First-principles data

Formula & Symmetry & System & Functional & Remark & Result \\
\hline
reaction TiCpCl2* → TiCl2* + (Cp)* on Si-terminated C49-TiSi2(021) (axes a < c < b) & - & - & optB88-vdW//rev-vdW-DF2 & the same calculation in rev-vdW-DF2 missed its lab check; the surface itself rearranges; a much lower path may exist; DFT didn't follow the whole path & activation energy from the adsorbed reactant 1.87 eV \\
overlayer of CN on Si-terminated MnP-type RhSi(011) (axes b < a < c) & - & 1.58 nm² cell & RPBE//rev-vdW-DF2 & not checked against measurements; the surface itself rearranges & average formation energy per adsorbate at a coverage of 7.6 nm⁻², relative to gas-phase CH$_4$, NH$_3$ and H$_2$ 3.17 eV; average formation energy per adsorbate at a coverage of 10.7 nm⁻², relative to gas-phase CH$_4$, NH$_3$ and H$_2$ 3.47 eV \\
amorphous Si3N4 with 4.3 NH2 and 4.3 NH per nm² & - & reaction Ru(PhEt)(Et-chd) → Ru(PhEt)* + Et-chd (Ru(PhEt)(Et-chd) = (1-ethyl-1,4-cyclohexadiene)(ethylbenzene)ruthenium) at a full inhibitor layer of acetylacetone (enol) (bound by Hacac + NH2* → C5H7O2* + NH3; 3.4 per nm²), 1.16 nm² cell, gas at 10 Pa & transition-state theory on optB88-vdW//r2SCAN+rVV10 & not checked against measurements; crowded by its periodic images; from a constrained structure, not a true saddle; its edge-sharing tetrahedra may be unusually reactive; one patch of a glass that a learned potential made; the slab has a lower form; with estimated vibrations & log10(k/s⁻¹) from the adsorbed state at 250 °C -39.0 \\
clean m-HfO$_2$(001) & - & surface Hf atom (bonded to 6 O; 0.9 Å below the adsorbate-free surface's top heavy atom) beside reacted HCl (split into Cl (on Hf) and H (on O)), coverage 0.95 per nm² & HSE06 ΔSCF on r2SCAN+rVV10 geometries & its lab check passed, but had no case like this; the surface is metastable, as it has a lower form; other products may be lower; less sure for a transition metal in a compound & Hf 4f7/2 relative binding energy (substrate line set to zero) 0.05 eV \\
amorphous 1:1:2 indium-gallium-zinc oxide & - & In atom (bonded to 6 O at 2.12 to 2.35 Å), defect-free, quenched sample 6 & r2SCAN with semicore states & such values missed their lab check, which had only other elements; a learned potential made the glass & C_Q (e²qQ/h) of ¹¹⁵In -241 MHz \\
Ca2N & R-3m & r2SCAN structure & LAK & without dispersion, so weakly bound layers or chains may lie too far apart & ⟨v$_F$⟩ 5.50 ×10⁵ m/s \\
otherwise H-covered Ge(110) & - & loss peak (mostly the Ge-H stretch of GeH bonded to three Ge; the higher in wavenumber of 2 such) in the infrared difference spectrum (after less before, reacting groups only, field normal to the surface, 20 cm-1 line width) of the step H2S(g) → SH* + H* (at two bonded surface atoms (bare Ge and bare Ge)), 1.4 nm² cell & r2SCAN+rVV10 & not checked against measurements; this method's intensities are noisy on Si and Ge, and weak ones by twofold or more; the product may have lower forms & lost infrared intensity, normalised to one cell and quoted for a single line of matching height 3.7 km/mol \\
substitutional fluorine impurity (F_O) in amorphous In-Ga-Zn-O of composition In:Ga:Zn = 2:1:3 & - & charge -1, as a fluoride ion, with two electrons trapped near it, with F bonded to Zn at 2.02 Å, Zn at 2.08 Å, Zn at 2.19 Å, Ga at 2.32 Å & r²SCAN & a learned potential made the glass & harmonic frequency of the defect's highest localized mode with the host clamped 344 cm^-1; Bader charge q$_{Bader}$ of that F -0.82 e \\
gaseous NiCp2 & - & name: bis(cyclopentadienyl)nickel & binary-encounter-Bethe (BEB) theory on Hartree-Fock orbitals with an ωB97M-V threshold & not checked against measurements; its ionization threshold is unsure; Hartree-Fock's electronic state may differ from DFT's & Maxwellian electron-impact ionization rate coefficient at T$_e$ = 2 eV 1.4e-15 m³/s; Maxwellian electron-impact ionization rate coefficient at T$_e$ = 3 eV 7.8e-15 m³/s; Maxwellian electron-impact ionization rate coefficient at T$_e$ = 5 eV 3.9e-14 m³/s; Maxwellian electron-impact ionization rate coefficient at T$_e$ = 10 eV 1.8e-13 m³/s \\
the product complex of the gas-phase abstraction MoO2Cl2 + CH3 → MoO2Cl + CH3Cl & - & doublet & ωB97X-D3(BJ) & - & entropy with respect to the infinitely separated reactants (298 K, 1 bar) -121.4 J/(mol K); Hirshfeld group charge Q of the atoms originating from the first reactant -0.21 e; total spin population on the atoms of the first reactant 0.98 \\
polar orthorhombic (Pca21) Hf0.5Zr0.5O2 with Si on 6.25% of the cation sites and uncompensated vacancies on 3.12% of the O sites & - & stress-free, one quasi-random Hf15Zr15Si2O62 cell, single domain, axis 1 the long one and 3 along the polarization as counted from fluorite & r2SCAN+rVV10 & not checked against measurements; the polar phase is strongly distorted & C$_{44}$ 77 GPa; C$_{55}$ 39 GPa; C$_{66}$ 89 GPa \\
amorphous InGaZnO4 with 6.9 OH per nm² & - & reaction O-H* + MoO2Cl2 → O-MoO2Cl* + HCl (first ligand exchange), 1.16 nm² cell & RPBE//r2SCAN+rVV10 & not checked against measurements; one patch of a glass that a learned potential made & adsorption energy prior to reaction, negative for binding -0.12 eV; reaction energy from separated reactants to separated products 0.25 eV; E(adsorbed products) − E(separated reactants), before desorption 0.22 eV; product desorption energy 0.04 eV \\
gaseous CF3CF(O)CF3 & - & - & ωB97M-V//ωB97X-D3(BJ) & not checked against measurements & adiabatic electron affinity EA_ad 4.26 eV \\
polar orthorhombic (Pca21) Hf0.5Zr0.5O2 with Y on 6.25% of the cation sites and compensating vacancies on 1.56% of the O sites & - & (111) film at -2% biaxial strain, one quasi-random Hf15Zr15Y2O63 cell, uniform polarization reversal through the tetragonal structure & r2SCAN+rVV10 & - & average anion displacement relative to the cations 0.554 Å; path-averaged dynamical charge of the anion -1.97 e \\
Ru (0001), bare & - & reaction MoO2Cl2 → MoO2Cl2* (between the inhibitors) at a full inhibitor layer of bis(dimethylamino)dimethylsilane (bound by SiMe2(NMe2)2 → SiC6H17N2* + ½ H2; 1.9 per nm²), 1.57 nm² cell, gas at 10 Pa & transition-state theory on rev-vdW-DF2//r2SCAN+rVV10 & not checked against measurements; from a constrained structure, not a true saddle; the inhibitors move aside, over an unknown barrier; the top may be a constrained point on the way into the layer; with estimated vibrations & log10 k$_r$ (reverse reaction, k$_r$ in s⁻¹) at 400 °C 0.2; base-10 logarithm of the reactive sticking coefficient, 400 °C -1.3 \\
TiN (100), bare & - & reaction MoOF4 → MoOF3* + F* at a full inhibitor layer of butanethiol (bound by BuSH → C4H9S* + ½ H2; 5.6 per nm²), 1.78 nm² cell & optB88-vdW//r2SCAN+rVV10 & not checked against measurements; other bonds change too; the inhibitors move aside, over an unknown barrier; the reference layer relaxed to a lower form; the top may be a constrained point on the way into the layer & TS energy relative to separated reactants 0.59 eV; ΔE$_{TS}$ = E$_{TS}$(with inhibitor) − E$_{TS}$(without inhibitor), best site on each surface 4.14 eV \\